Relaxed structures from a DFT study of As on Ga's site at the As core of the Frank partial of vacancy type in GaAs (F-43m)

They can include metastable forms and reference structures, such as a clean host or a free molecule. Learned potentials proposed many of the starting structures, and made any amorphous part.

The defect in the dipole's cell (As309Ga307, charge +1, net moment 1 μB), relaxed in r2SCAN:
616
Lattice="21.3215 -21.2769 -1.8854 20.0624 21.2769 1.9412 0 0 16.0337" pbc="T T T"
As 23.991 -11.884 0.05
Ga 26.315 -11.056 0.026
As 30.961 -11.015 0.007
As 26.306 -8.595 0.033
Ga 28.541 -7.601 0.009
As 33.102 -7.336 0.037
Ga 7.86 -6.674 0.043
As 28.515 -5.195 0.023
Ga 24.012 -4.55 0.04
As 7.897 -4.209 0.033
Ga 30.555 -3.864 0.036
Ga 10.263 -3.684 -0.039
Ga 3.348 -2.986 0.026
As 24.097 -2.115 0.036
Ga 29.533 -1.689 0.035
Ga 26.358 -1.225 0.02
As 3.483 -0.505 0.035
As 37.717 -0.34 0.049
As 19.112 -18.339 0.091
Ga 21.501 -17.583 0.093
As 21.593 -15.12 0.072
Ga 23.952 -14.348 0.058
Ga 16.952 -14.102 0.077
As 17.01 -11.637 0.07
Ga 19.357 -10.951 0.065
Ga 12.434 -10.418 0.077
As 19.386 -8.5 0.061
As 12.449 -7.963 0.088
Ga 21.709 -7.759 0.052
Ga 14.816 -7.399 0.06
Ga 35.314 -6.196 0.053
As 21.711 -5.312 0.051
As 14.844 -4.963 0.06
Ga 17.191 -4.336 0.064
As 35.295 -3.691 0.051
Ga 37.655 -2.829 0.055
As 17.241 -1.914 0.082
Ga 19.558 -1.174 0.064
Ga 12.628 -0.743 0.076
As 12.667 1.599 0.881
As 9.443 7.798 1.753
As 7.319 5.992 1.941
As 14.102 7.694 1.903
As 16.324 11.045 1.949
Ga 11.806 11.5 1.921
Ga 27.473 -14.344 2.025
As 27.514 -11.824 2.023
Ga 29.694 -10.588 2.039
As 29.772 -8.125 2.033
Ga 25.162 -7.776 2.04
As 25.156 -5.323 2.041
Ga 27.41 -4.382 2.028
As 31.888 -4.234 2.046
As 4.489 -3.866 2.035
Ga 6.874 -3.223 2.049
As 27.721 -1.952 2.03
Ga 22.991 -1.253 2.046
As 34.068 -0.291 2.041
Ga 4.776 0.256 2.025
Ga 31.871 0.997 2.029
As 22.978 1.174 2.041
Ga 25.288 1.95 2.03
As 4.939 2.747 2.007
Ga 7.349 3.459 2.032
As 32.157 3.477 2.02
Ga 34.543 4.032 2.023
As 25.291 4.356 2.02
As 18.506 4.531 2.027
Ga 27.64 4.92 2.018
Ga 20.805 5.302 2.017
As 34.657 6.517 2.012
As 27.724 7.351 2.003
As 20.84 7.739 1.99
Ga 30.104 7.852 2.007
Ga 23.157 8.47 1.995
Ga 16.349 8.602 1.967
As 30.128 10.308 1.999
As 23.187 10.911 1.981
Ga 25.527 11.584 1.988
Ga 18.628 11.872 1.964
As 25.558 14.028 1.978
As 18.644 14.326 1.954
Ga 20.982 15.096 1.966
As 21.041 17.554 1.958
As 22.681 -18.417 2.104
Ga 17.943 -17.488 2.095
As 25.123 -15.168 2.065
As 18.071 -15.01 2.081
Ga 20.433 -14.279 2.079
As 20.493 -11.816 2.068
As 13.554 -11.343 2.071
Ga 22.832 -11.052 2.056
Ga 15.906 -10.721 2.075
As 22.852 -8.593 2.053
As 15.928 -8.269 2.075
As 8.96 -7.587 2.056
Ga 18.275 -7.626 2.067
Ga 11.309 -6.989 2.064
Ga 31.903 -6.735 2.052
As 18.295 -5.187 2.07
As 11.318 -4.503 2.068
Ga 20.61 -4.458 2.058
Ga 13.723 -4.133 2.068
Ga 34.063 -2.908 2.051
As 20.682 -2.02 2.059
As 13.695 -1.725 2.08
Ga 16.079 -1.08 2.067
As 7.132 -0.726 2.052
Ga 38.954 0.46 2.053
As 16.236 1.318 2.078
Ga 18.513 2.103 2.051
Ga 13.924 5.297 2.104
As 11.486 4.757 2.369
As 12.688 1.563 3.376
As 10.794 6.952 3.592
Ga 12.898 8.336 3.864
As 12.924 10.765 3.932
As 15.163 14.276 3.945
As 17.508 17.607 3.949
As 19.968 20.873 3.949
Ga 26.307 -11.062 4.036
As 26.3 -8.597 4.042
As 12.453 -7.949 4.045
Ga 28.519 -7.571 4.035
As 33.083 -7.435 4.046
As 28.501 -5.175 4.039
Ga 24.017 -4.553 4.049
Ga 30.55 -3.859 4.048
Ga 3.346 -2.985 4.035
Ga 29.529 -1.685 4.023
Ga 19.55 -1.165 4.05
Ga 26.359 -1.23 4.045
As 3.485 -0.504 4.014
Ga 1.155 0.387 3.999
As 30.531 0.505 4.038
Ga 35.362 0.524 4.038
As 26.389 1.15 4.044
Ga 21.846 2.016 4.044
Ga 15.027 2.146 4.001
As 35.622 3.052 4.032
Ga 3.75 3.63 3.996
As 28.731 4.115 4.042
As 21.896 4.45 4.029
Ga 31.121 4.475 4.038
Ga 24.208 5.186 4.038
Ga 17.407 5.36 4.032
As 31.214 6.931 4.017
Ga 33.579 7.474 4.02
As 24.268 7.614 4
As 17.441 7.79 3.986
Ga 26.61 8.263 3.987
Ga 19.739 8.586 3.999
As 26.644 10.695 3.986
As 19.754 11.033 3.976
Ga 29.019 11.231 4
Ga 15.167 11.802 3.958
Ga 22.08 11.786 3.984
As 22.118 14.24 3.973
Ga 24.469 14.942 3.984
Ga 17.481 15.14 3.958
Ga 19.875 18.397 3.959
As 19.112 -18.342 4.103
Ga 21.499 -17.586 4.109
As 21.591 -15.123 4.086
Ga 23.948 -14.351 4.078
Ga 16.953 -14.107 4.084
As 23.986 -11.886 4.06
As 17.012 -11.642 4.076
Ga 19.36 -10.953 4.074
Ga 12.442 -10.404 4.06
As 19.388 -8.502 4.07
Ga 21.713 -7.761 4.061
Ga 14.815 -7.375 4.084
Ga 7.861 -6.664 4.064
Ga 35.288 -6.241 4.059
As 21.714 -5.315 4.06
As 14.835 -4.932 4.095
Ga 17.186 -4.324 4.072
As 7.898 -4.194 4.072
As 35.285 -3.719 4.05
Ga 37.644 -2.841 4.064
As 24.097 -2.118 4.053
As 17.232 -1.901 4.06
Ga 12.672 -0.766 4.112
As 37.711 -0.347 4.054
As 19.54 1.266 4.084
As 8.54 2.574 4.061
As 15.13 4.537 4.056
Ga 10.263 -3.666 4.173
Ga 8.237 0.074 4.153
Ga 10.973 3.233 4.213
As 10.339 -1.242 4.811
Ga 28.606 1.826 4.799
Ga 9.514 7.382 5.778
As 9.609 9.919 5.846
As 7.346 6.135 5.91
As 13.959 7.545 5.914
Ga 11.705 11.352 5.931
As 27.506 -11.812 6.043
Ga 29.719 -10.647 5.979
As 29.782 -8.172 6.01
Ga 31.897 -6.757 6.044
As 31.89 -4.248 6.048
As 4.467 -3.869 6.045
As 27.736 -1.949 6.048
As 34.126 -0.327 6.049
Ga 4.66 0.321 6.032
Ga 31.931 0.875 6.039
As 22.93 1.164 6.046
Ga 25.211 1.911 6.036
As 4.947 2.805 6.004
As 32.155 3.412 6.029
Ga 7.364 3.582 6.024
Ga 34.529 4.022 6.035
As 25.329 4.339 6.026
Ga 27.663 5.055 6.024
Ga 20.792 5.291 6.035
As 34.657 6.509 6.027
As 27.71 7.451 6.011
As 20.855 7.731 5.998
Ga 30.108 7.873 6.015
Ga 16.234 8.526 5.967
Ga 23.169 8.473 6.003
As 30.138 10.324 6.007
As 23.191 10.913 5.99
As 16.294 10.989 5.966
Ga 25.536 11.569 5.997
Ga 18.604 11.845 5.978
As 25.564 14.021 5.991
As 18.632 14.306 5.965
Ga 20.973 15.087 5.974
As 21.038 17.548 5.965
As 22.695 -18.411 6.118
Ga 17.942 -17.487 6.104
As 25.144 -15.157 6.082
As 18.071 -15.009 6.092
Ga 20.434 -14.279 6.092
Ga 27.498 -14.32 6.063
As 20.496 -11.815 6.079
As 13.545 -11.322 6.077
Ga 22.835 -11.051 6.07
Ga 15.906 -10.732 6.079
As 22.853 -8.592 6.065
As 15.929 -8.285 6.075
Ga 25.164 -7.778 6.054
As 8.978 -7.592 6.063
Ga 18.273 -7.627 6.074
Ga 11.361 -7.106 6.076
As 25.157 -5.324 6.054
As 18.288 -5.189 6.074
As 11.408 -4.676 6.081
Ga 20.604 -4.461 6.063
Ga 27.41 -4.379 6.051
Ga 13.733 -3.997 6.092
Ga 6.83 -3.19 6.067
Ga 34.075 -2.934 6.055
As 20.649 -2.025 6.064
As 13.835 -1.539 6.126
Ga 22.963 -1.263 6.053
Ga 16.187 -1.02 6.077
As 6.915 -0.659 6.089
Ga 38.959 0.455 6.061
As 16.022 1.385 6.117
Ga 18.365 2.118 6.07
As 18.484 4.542 6.057
Ga 13.88 5.096 6.062
As 12.09 3.446 6.348
As 10.373 -1.198 7.339
Ga 28.605 1.827 7.272
As 10.703 6.866 7.808
Ga 12.821 8.222 7.927
As 12.882 10.683 7.936
Ga 28.549 -7.615 8.037
As 33.076 -7.435 8.049
As 28.518 -5.206 8.043
As 7.915 -4.189 8.048
Ga 10.275 -3.632 7.982
Ga 3.353 -2.968 8.048
Ga 26.354 -1.224 8.038
Ga 8.326 0.19 7.963
Ga 1.16 0.394 8.037
As 30.528 0.502 8.037
As 26.388 1.155 8.031
As 19.547 1.264 8.044
Ga 21.849 2.016 8.049
As 8.583 2.805 8.045
As 35.623 3.048 8.039
Ga 3.77 3.643 8.011
As 28.731 4.12 8.01
As 21.901 4.449 8.038
Ga 31.122 4.476 8.017
Ga 24.211 5.186 8.013
As 31.214 6.933 8.017
Ga 33.576 7.489 8.024
As 24.268 7.614 8.012
As 17.432 7.787 7.971
Ga 26.61 8.262 8.033
Ga 19.733 8.583 7.985
As 26.643 10.694 8.012
As 19.754 11.029 7.982
Ga 29.016 11.23 8.011
Ga 15.12 11.773 7.957
Ga 22.079 11.784 7.991
As 22.114 14.238 7.981
As 15.148 14.256 7.952
Ga 24.463 14.94 7.989
Ga 17.47 15.132 7.964
As 17.506 17.603 7.956
Ga 19.878 18.399 7.967
As 19.991 20.876 7.96
As 19.115 -18.34 8.11
Ga 21.504 -17.581 8.116
As 21.601 -15.119 8.096
Ga 23.963 -14.347 8.092
Ga 16.954 -14.102 8.094
As 23.991 -11.883 8.075
As 17.014 -11.636 8.086
Ga 26.312 -11.056 8.063
Ga 19.362 -10.951 8.083
Ga 12.436 -10.414 8.093
As 26.308 -8.595 8.057
As 19.388 -8.499 8.078
As 12.451 -7.958 8.103
Ga 21.712 -7.76 8.07
Ga 14.815 -7.387 8.071
Ga 7.869 -6.66 8.059
Ga 35.281 -6.245 8.067
As 21.71 -5.313 8.068
As 14.841 -4.949 8.068
Ga 24.013 -4.554 8.058
Ga 17.187 -4.32 8.078
Ga 30.554 -3.869 8.052
As 35.283 -3.722 8.066
Ga 37.642 -2.844 8.072
As 24.094 -2.117 8.053
As 17.228 -1.897 8.099
Ga 29.533 -1.692 8.051
Ga 19.547 -1.168 8.08
Ga 12.681 -0.583 8.113
As 3.495 -0.482 8.062
As 37.711 -0.349 8.067
Ga 35.361 0.52 8.061
Ga 10.712 4.351 8.149
As 15.09 4.537 8.108
Ga 17.371 5.358 8.071
Ga 14.922 2.135 8.228
As 12.569 1.749 8.918
Ga 9.478 7.573 9.788
As 14.085 7.674 9.932
As 9.549 10.035 9.899
Ga 11.695 11.356 9.93
Ga 27.411 -4.386 10.045
As 4.504 -3.85 10.048
Ga 6.89 -3.189 10.048
As 27.718 -1.954 10.045
As 7.169 -0.676 10.036
Ga 4.812 0.303 10.039
Ga 31.871 0.996 10.045
Ga 25.285 1.951 10.046
As 4.975 2.805 10.03
As 32.157 3.476 10.036
Ga 7.378 3.593 10.035
Ga 34.543 4.032 10.039
As 25.29 4.357 10.036
Ga 27.639 4.92 10.034
Ga 20.803 5.304 10.042
As 7.377 6.169 9.961
As 34.659 6.516 10.029
As 27.725 7.351 10.02
As 20.837 7.741 10.003
Ga 30.105 7.853 10.023
Ga 23.155 8.473 10.01
Ga 16.333 8.596 9.972
As 30.131 10.308 10.015
As 23.193 10.915 9.997
As 16.313 11.037 9.965
Ga 25.533 11.59 10.005
Ga 18.62 11.87 9.979
As 25.567 14.037 9.995
As 18.642 14.325 9.971
Ga 20.982 15.1 9.982
As 21.045 17.559 9.976
As 22.697 -18.411 10.124
Ga 17.943 -17.487 10.11
As 25.156 -15.16 10.099
As 18.072 -15.009 10.098
Ga 20.436 -14.278 10.098
Ga 27.512 -14.318 10.086
As 20.496 -11.815 10.088
As 27.513 -11.81 10.073
As 13.555 -11.343 10.085
Ga 22.837 -11.051 10.082
Ga 15.907 -10.719 10.088
Ga 29.724 -10.633 10.06
As 22.853 -8.593 10.074
As 15.927 -8.266 10.085
As 29.783 -8.163 10.053
Ga 25.166 -7.779 10.064
As 8.963 -7.587 10.068
Ga 18.274 -7.622 10.081
Ga 11.311 -6.982 10.077
Ga 31.899 -6.759 10.054
As 25.157 -5.326 10.061
As 18.292 -5.183 10.082
As 11.323 -4.496 10.079
Ga 20.608 -4.455 10.073
As 31.891 -4.252 10.054
Ga 13.727 -4.116 10.078
Ga 34.06 -2.917 10.062
As 20.677 -2.017 10.073
As 13.693 -1.716 10.084
Ga 22.986 -1.252 10.061
Ga 16.069 -1.064 10.095
As 34.066 -0.296 10.056
Ga 38.953 0.459 10.068
As 22.975 1.175 10.055
As 16.237 1.332 10.098
Ga 18.508 2.104 10.071
As 18.505 4.534 10.064
Ga 13.964 5.281 10.13
As 11.552 4.761 10.542
As 12.741 1.499 11.449
As 10.848 6.916 11.682
Ga 12.908 8.307 11.925
As 12.901 10.74 11.939
Ga 28.528 -7.58 12.042
Ga 3.353 -2.973 12.043
Ga 29.531 -1.688 12.029
As 3.497 -0.489 12.014
Ga 1.164 0.394 12.012
Ga 15.037 2.142 12.036
As 35.622 3.052 12.048
Ga 3.772 3.639 12.025
As 21.899 4.45 12.049
As 31.214 6.931 12.033
Ga 33.579 7.475 12.035
As 24.267 7.615 12.014
As 17.43 7.793 12
Ga 26.609 8.264 12.002
Ga 19.732 8.586 12.009
As 26.645 10.696 12.002
As 19.756 11.035 11.987
Ga 29.02 11.231 12.015
Ga 15.141 11.794 11.966
Ga 22.082 11.79 11.997
As 22.125 14.246 11.988
As 15.156 14.269 11.958
Ga 24.477 14.954 11.999
Ga 17.476 15.138 11.972
As 17.506 17.605 11.964
Ga 19.875 18.399 11.974
As 19.969 20.876 11.966
As 19.114 -18.339 12.118
Ga 21.502 -17.585 12.123
As 21.597 -15.122 12.104
Ga 23.957 -14.352 12.096
Ga 16.95 -14.106 12.099
As 23.992 -11.886 12.089
As 17.01 -11.64 12.091
Ga 26.316 -11.064 12.081
Ga 19.357 -10.952 12.09
Ga 12.442 -10.407 12.074
As 26.305 -8.598 12.072
As 19.386 -8.5 12.084
As 12.453 -7.953 12.056
Ga 21.711 -7.759 12.077
Ga 14.816 -7.38 12.097
As 33.085 -7.43 12.054
Ga 7.859 -6.668 12.071
Ga 35.289 -6.236 12.072
As 21.712 -5.313 12.075
As 28.506 -5.181 12.055
As 14.837 -4.941 12.101
Ga 24.015 -4.551 12.065
Ga 17.186 -4.326 12.089
As 7.897 -4.199 12.071
Ga 30.553 -3.862 12.053
As 35.286 -3.716 12.064
Ga 37.645 -2.839 12.078
As 24.097 -2.116 12.067
As 17.233 -1.903 12.078
Ga 19.55 -1.167 12.069
Ga 26.359 -1.229 12.06
Ga 12.681 -0.807 12.144
As 37.712 -0.345 12.07
As 30.531 0.503 12.054
Ga 35.362 0.524 12.051
As 26.389 1.15 12.059
As 19.548 1.265 12.098
Ga 21.851 2.017 12.061
As 8.569 2.57 12.051
As 28.732 4.114 12.057
As 15.107 4.536 12.121
Ga 31.121 4.475 12.053
Ga 24.21 5.187 12.056
Ga 17.389 5.361 12.067
Ga 10.262 -3.679 12.184
Ga 8.236 0.076 12.161
Ga 11.033 3.083 12.274
As 10.334 -1.261 12.826
Ga 28.606 1.826 12.814
Ga 9.667 7.249 13.909
As 9.657 9.861 13.866
Ga 11.694 11.357 13.938
Ga 29.754 -10.647 13.952
As 29.791 -8.165 14.03
Ga 31.903 -6.739 14.046
Ga 4.654 0.311 14.047
As 4.984 2.79 14.026
As 32.154 3.413 14.045
Ga 7.428 3.543 14.037
As 25.332 4.338 14.042
Ga 27.665 5.055 14.039
As 7.419 6.093 13.954
As 34.655 6.509 14.042
As 27.709 7.45 14.027
As 14.007 7.608 13.976
As 20.851 7.732 14.011
Ga 30.107 7.872 14.031
Ga 23.166 8.473 14.017
Ga 16.263 8.562 13.995
As 30.137 10.323 14.023
As 23.189 10.912 14.004
As 16.307 11.017 13.972
Ga 25.534 11.567 14.011
Ga 18.614 11.859 13.986
As 25.562 14.018 14.005
As 18.64 14.318 13.978
Ga 20.979 15.095 13.987
As 21.045 17.556 13.978
As 22.697 -18.416 14.13
Ga 17.941 -17.487 14.118
As 25.154 -15.172 14.097
As 18.068 -15.008 14.106
Ga 27.525 -14.368 14.073
Ga 20.43 -14.278 14.103
As 20.491 -11.814 14.095
As 27.545 -11.842 14.074
As 13.543 -11.323 14.093
Ga 22.828 -11.049 14.086
Ga 15.904 -10.733 14.096
As 22.851 -8.589 14.081
As 15.928 -8.287 14.092
Ga 25.161 -7.77 14.069
As 8.973 -7.597 14.077
Ga 18.272 -7.631 14.09
Ga 11.359 -7.123 14.088
As 25.156 -5.318 14.07
As 18.29 -5.194 14.089
As 11.408 -4.697 14.09
Ga 20.604 -4.463 14.08
Ga 27.411 -4.376 14.061
As 31.888 -4.233 14.06
Ga 13.74 -4.039 14.109
As 4.456 -3.884 14.054
Ga 6.819 -3.227 14.068
Ga 34.077 -2.926 14.069
As 20.654 -2.028 14.079
As 27.739 -1.948 14.06
As 13.845 -1.589 14.141
Ga 22.967 -1.263 14.069
Ga 16.195 -1.042 14.104
As 6.891 -0.712 14.069
As 34.128 -0.322 14.065
Ga 38.964 0.46 14.074
Ga 31.931 0.876 14.055
As 22.934 1.164 14.063
As 16.05 1.365 14.128
Ga 25.214 1.91 14.053
Ga 18.388 2.116 14.089
Ga 34.528 4.023 14.05
As 18.484 4.541 14.078
Ga 13.841 5.166 14.104
Ga 20.794 5.292 14.054
As 11.493 4.449 14.23
Ga 28.606 1.828 15.287
As 10.323 -1.26 15.351
As 12.927 10.786 15.947
Ga 8.233 0.064 15.987
As 26.39 1.154 16.048
Ga 3.776 3.625 16.018
As 28.731 4.121 16.027
Ga 31.122 4.477 16.034
Ga 24.216 5.185 16.029
As 10.869 6.883 16.015
As 31.213 6.933 16.034
Ga 33.574 7.489 16.04
As 24.265 7.613 16.027
As 17.441 7.791 15.995
Ga 26.607 8.26 16.048
Ga 12.837 8.359 15.962
Ga 19.74 8.581 16.006
As 26.639 10.691 16.028
As 19.752 11.028 15.995
Ga 29.012 11.227 16.026
Ga 15.164 11.818 15.969
Ga 22.076 11.78 16.006
As 22.108 14.232 15.996
As 15.166 14.291 15.968
Ga 24.456 14.928 16.002
Ga 17.485 15.15 15.978
As 17.514 17.616 15.972
Ga 19.885 18.405 15.98
As 19.995 20.881 15.971
Ga 1.157 0.389 16.051
As 30.53 0.505 16.054
Ga 35.364 0.523 16.078
As 19.557 1.257 16.064
Ga 21.858 2.014 16.069
As 8.544 2.568 16.079
As 35.622 3.05 16.055
As 21.907 4.447 16.052
As 15.05 4.551 16.117
Ga 17.355 5.362 16.077
Ga 15.005 2.161 16.216
Ga 10.949 3.322 16.287
